Computed values

Q: What does transition-state theory on r2SCAN+rVV10 (no better than guessing on published processes) give for the initial uptake of bis(ethylcyclopentadienyl)ruthenium after the inhibitor butylphosphonic acid (100 Pa; a full layer wherever it stays) on amorphous WO3 with 4.1 OH per nm² (a model of tungsten's native oxide) versus methylated amorphous SiO2 (a model of SiOCH), with 2.8 Si-CH3 and 1.4 OH per nm² (precursor supplied at 10 Pa) (remark: this method missed its lab check on sticking probabilities; first steps on ideal surfaces, not a film's selectivity; one patch of a glass that a learned potential made; the slab may have a lower form; this approach missed its lab check on selectivity; uptake on oxidised W is rough)?
A: The log10 of the uptake rate ratio, surface-oxidized W versus SiOCH, 150 °C is 9.0, the log10 of the uptake rate ratio, surface-oxidized W versus SiOCH, 250 °C is 7.2 and the log10 of the uptake rate ratio, surface-oxidized W versus SiOCH, 350 °C is 6.0.